[RPBE on r²SCAN geometries] added Bi atom in a-Ta₅₀Si₂₀N₃₀, relaxed from the largest voids, site-averaged (remark: the same calculation in r2SCAN missed its lab check; a learned potential made the glass; single hops understate the barrier to diffusion): minimum migration energy for one hop = 2.39 eV
[r²SCAN] beta-Ga₂O₃, In incorporated on the Ga sublattice adjacent to Li incorporated on the Ga sublattice, charge state -2, at the Ga site coordinated by 6 O at 1.94–2.07 Å: Bader effective charge of an individual Ga atom at a distance of 2.7 Å from the defect center = 2.00 e, Bader effective charge of an individual O atom at a distance of 3.2 Å from the defect center = -1.29 e, Bader effective charge of an individual O atom at a distance of 3.3 Å from the defect center = -1.31 e, mean Bader charge on 2 O atoms at 3.4 Å from the defect centre = -1.30 e, Bader effective charge of an individual Ga atom at a distance of 3.9 Å from the defect center = 1.99 e, Bader effective charge of an individual Ga atom at a distance of 4.1 Å from the defect center = 2.00 e
[transition-state theory on HSE06-D3(BJ)//r²SCAN+rVV10 with a ωB97M-V cluster correction] α-cristobalite SiO₂(101) with a single-silanol density of 4.9 nm⁻², reaction O-H* + GeH4 → O-GeH3* + H2 (first ligand exchange), 1.63 nm² surface cell (remark: r2SCAN+rVV10 missed its lab check on barriers): log10(k/s⁻¹) from the adsorbed state at 300 °C = -6.1, log10(k/s⁻¹) from the adsorbed state at 400 °C = -3.4
[HISS] O vacancy capturing one H in amorphous In-Ti-O (In:Ti = 5:1) (remark: a learned potential made the glass; not checked against measurements; single trapped electrons weren't searched, and may be lower in hybrids; some of its traps are shallow in r2SCAN, and may ionise in a larger cell; leaves out sites that trap nothing; at some sites another trap is over 1 eV lower): site-to-site standard deviation of the +1/-1 thermodynamic transition level = 0.28 eV, site-to-site standard deviation of the +1/-1 thermodynamic transition level, allowing any energy-lowering hop in each charge state = 0.31 eV
[PBEsol ΔSCF on r²SCAN+rVV10 geometries] bare AlN(10-10), C atom (in C12H10Co2O6; bonded to O and Co; one of 3 alike) of reacted dicobalt hexacarbonyl tert-butylacetylene (rearranged), coverage 0.59 per nm² (remark: its lab check passed, but had no case like this; other products may be lower; less sure, as electrons probably drifted into a level that the hole pulls down): BE(C 1s) relative to E_vac of the surface prior to adsorption (single-line experimental calibration) = 292.22 eV
[RPBE//rev-vdW-DF2] reaction Ni(CH2CHCH2)Cp(g) + 3 H2(g) → Ni(s) + 4 C2H4(g) (remark: this method missed its lab check, putting depositions too far uphill): reaction energy (electronic) = -0.93 eV, reaction Gibbs energy at 200 °C with all gaseous species at partial pressures of 1 bar = -1.04 eV, reaction Gibbs energy at 300 °C with all gaseous species at partial pressures of 1 bar = -1.14 eV, reaction Gibbs energy at 400 °C with all gaseous species at partial pressures of 1 bar = -1.23 eV
[HSE06 ΔSCF on r²SCAN+rVV10 geometries] zinc-blende ZnS(110) with one H₂S per outermost Zn, two thirds intact and one third as SH + H, surface S atom (bonded to 2 H, and to Hf of the adsorbate; donating an H bond to S; 1.6 Å above the adsorbate-free surface's top heavy atom) beside reacted HfCl4 (turned into Cl4H2HfS (with H2S from the slab, on S and Zn)), surface concentration Γ = 0.82 nm⁻² (remark: its lab check passed, but had no case like this; the surface is metastable, as it has a lower form; other products may be lower): BE(S 2p3/2) relative to E_vac of the surface prior to adsorption (single-line experimental calibration) = 168.74 eV, S 2p3/2 relative binding energy (substrate line set to zero) = 2.38 eV
[transition-state theory with Eckart tunneling on ωB97M-V//ωB97X-D3(BJ)] gas-phase abstraction Ir(acac)(CO)2 + O → Ir(CH3C(O)CHC(CH2)O)(CO)2 + OH, acac: acetylacetonate (remark: not checked against measurements): base-10 logarithm of the limiting high-pressure rate constant k_∞ in cm³ molecule⁻¹ s⁻¹ at 100 °C = -14.8, base-10 logarithm of the limiting high-pressure rate constant k_∞ in cm³ molecule⁻¹ s⁻¹ at 200 °C = -14.3, base-10 logarithm of the limiting high-pressure rate constant k_∞ in cm³ molecule⁻¹ s⁻¹ at 300 °C = -13.9, base-10 logarithm of the limiting high-pressure rate constant k_∞ in cm³ molecule⁻¹ s⁻¹ at 400 °C = -13.6
[PBEsol] polar orthorhombic ZrO₂ (space group 29) with cation-site La at 6.25% and compensating O vacancies on 1.56% of the O sublattice, coherent with the (001) plane of the polar phase at -3% biaxial strain, in its own most stable orientation, one SQS supercell (Zr₃₀La₂O₆₃) (remark: not checked against measurements): minimum pseudocubic lattice parameter = 4.924 Å, intermediate edge length of the pseudocubic cell = 5.126 Å, longest pseudocubic lattice parameter = 5.347 Å
[HISS] O dangling bond (backed by one Si) with added H near the interface of SiO2 on Si(111) (model 2), in the amorphous SiO₂, 0.7 Å away from interface 2 (remark: one site in one model; a lower structure may be missing; the same calculation in HSE06 missed its lab check): ΔE_rxn for passivation (ref. molecular H₂, E_F at Si midgap, neg. = exothermic) = -2.27 eV
[PBEsol] single Ru adatom at a square-microfaceted A step of Ru(0001) whose edge has Ni in every third site (remark: the same calculation in r2SCAN+rVV10 missed its lab check on metal adatoms; functionals disagree on its spin; the added element's arrangement is assumed): adsorption energy at the base of the step, with respect to an isolated atom (negative means binding) = -7.362 eV
[ωB97M-V//ωB97X-D3(BJ)] gas-phase dissociative ionization e⁻ + Zr(NMe2)2(OH)2 → Zr(NMe2)(OH)2 + NMe2⁺ (rearranged) + 2 e⁻ (remark: not checked against measurements): thermochemical threshold at 0 K = 9.42 eV
[ωB97M-V/SMD//B3LYP-D4] acid hydrolysis of the Al–N bond in the AlN cluster model Al(NH₂)₂(NH₃)-NHAl(NH₂)₂(NH₃) by aqueous H₃O⁺, hydrolytic pathway, 1 M etchant, 3 added explicit waters (remark: this method missed its lab check; the change with temperature is unreliable; the metal has fewer neighbors than in many solids, so may react far more easily than its film; the metal may hold too few waters; ωB97M-V's barriers on metals are below measured ones; forms with a further bridge, which can be much lower, were left out): activation free energy at 80 °C (largest rise from the reactants or any earlier minimum) = 53.8 kJ mol⁻¹, log₁₀(k_TST/s⁻¹) per bond (80 °C, [etchant] = 1 M) = 4.9, activation free energy at 160 °C (largest rise from the reactants or any earlier minimum) = 54.0 kJ mol⁻¹, log₁₀(k_TST/s⁻¹) per bond (160 °C, [etchant] = 1 M) = 6.4
[BEEF-vdW on rev-vdW-DF2 geometries] HfO₂(1̄11) (monoclinic, clean surface), ordered monolayer of the phosphonic acid C7H9O3P (R-PO(OH)2 → RPO3H* + H*, R = benzyl, H* on a surface anion), 4.58 molecules/nm², 2 per cell (remark: not checked against measurements; a proton has passed between the heads, so the equation gives their average form): energy of reaction per attached molecule starting from the unfunctionalised substrate and the gas (negative if downhill) = -2.21 eV
[LAK with a full core hole on r²SCAN geometries] amorphous gallium-zinc oxide (1:5 Ga:Zn), O atom (neighbours Zn at 1.95 Å (which has 4 O), Zn at 1.97 Å (4 O), Zn at 1.99 Å (4 O), Zn at 2.01 Å (4 O); 2.16 Å from the defect) at an O vacancy (charge +2; the missing O was bonded to 4 Zn; nearest metals Zn at 2.1 Å, Zn at 2.4 Å, Zn at 2.5 Å, Zn at 2.5 Å and Zn at 3.0 Å), convolved with a 1 eV broadening function, energies calibrated on the observed peak of ZnO (remark: not checked against measurements; a learned potential made the glass): O K-edge absorption intensity at the top of peak 1 of 3 (as a cross section) = 0.97 Mb, peak absorption cross section at the oxygen K edge (2nd peak out of 3) = 0.73 Mb, O K-edge XANES peak cross-section (peak 3 of 3) = 0.47 Mb
[HSE06 on r²SCAN geometries] amorphous In-Ga-Zn oxide (In:Ga:Zn = 1:4:1), O atom (bonded to 1 In, 2 Ga and 1 Zn; 3.16 Å from the defect) at an O vacancy (charge 0; the missing O was bonded to 3 In and 1 Ga; nearest metals Ga at 1.6 Å, In at 1.8 Å, In at 2.6 Å, In at 2.7 Å and Ga at 3.2 Å) (remark: such values missed their lab check; a learned potential made the glass): ¹⁷O C_Q = 3.72 MHz